BaCu2GeSe4 in P3121, Pb substituting for Cu, 1 in 6 by SevenNet-l3i5 (machine-learned potential) -> substitution energy 0.08 eV
Mg$_{3}$PtPd$_{2}$Zn$_{3}$ in P-62m, #189, Sn-on-Zn substitution ($\mathrm{Sn_{Zn}}$), substitution level 1/9 by PET-OMat-S (machine-learned potential) -> substitution energy 0.06 eV